Calculated properties

- monoclinic MgGa2GeO6 (#15): r²SCAN volume 10.4 Å³ per atom
- hexagonal molybdenum beryllium carbide MoBe2C2 (#194): r²SCAN density 5.68 g/cm³, energy above competing phases 4 meV/atom, cohesive energy 5.93 eV/atom
- Sc3WO6 (R-3): r2SCAN+U net magnetic moment 0.00 μB per atom
- LiCuMg5NiO8 (Immm), double counting: fixed, bands: r2scan, kelvin: 600: r2SCAN+DMFT at 600 K with a fixed double counting, paramagnetic paramagnet's gap by DMFT 0.0 eV, paramagnet's largest lasting local moment along one axis by DMFT 1.82 μB, largest instantaneous local moment along one axis by DMFT 1.87 μB
- tetragonal barium nickel nitride BaNi2N2 (#140), (101)-oriented surface: r²SCAN work function 3.17 eV
- monoclinic scandium tantalum germanide ScTa6Ge (#6): r²SCAN formation energy -0.21 eV per atom
- Ca3MoO5 (P3): r²SCAN density 4.16 g/cm³, energy above competing phases 119 meV/atom, cohesive energy 5.68 eV/atom
- trigonal NaSrNb3Te3O18 (#164): GGA-PBEsol volume 13.5 Å³ per atom
- TiVCrC (P4/nmm), (112) surface: r²SCAN surface energy 2.63 J/m²
- hexagonal gallium oxide Ga2O3 (#186): r²SCAN net magnetic moment 0.00 μB per atom
- triclinic Cs5CI4 (#2): r²SCAN net magnetic moment 0.00 μB per atom
- NiCuAuSe (Immm), no spin: r2SCAN+rVV10 formation energy -0.14 eV per atom